Simulation summary

TASK run on ordered Sc₀.₅In₀.₂₅Al₀.₂₅N in Pmm2 finished: calculated widest gap in the density of states around EF = 1.988 eV, calculated E_LUMO − E_HOMO = 1.988 eV